Within PW91, Na3AgSb4Se7S (Cm) is found to have an electron band mass of 0.17 m₀. Within PBE+D3(BJ), a sheet of HfSSe (Cm) (2 layers) (remark: doubtful) is found to have an electron band mass of 0.38 m₀. BaScAlB2O7 (R3) was studied in DFT-PBEsol, where its electron band mass equals 0.57 m₀. Within r²SCAN+D3(BJ), Li4Al3GaC4 (P-43m) is found to have an electron band mass of 0.32 m₀. Within PBE+D3(BJ), a 2D sheet of BiSbTe3 (C2/m) (1-layer slab) is found to have an electron band mass of 0.10 m₀. Within PBE+D4+SOC, In2GaAlSe3S3 (P1) (remark: doubtful: the gap is so narrow that the bands may be inverted) is found to have an electron band mass of 0.06 m₀. Within DFT-PBE, AlPO4 (I-4) is found to have an electron band mass of 0.55 m₀. Within PBEsol+D3(BJ), a sheet of 1T-SnSe2 (P-3m1) (4 layers) is found to have an electron band mass of 0.31 m₀.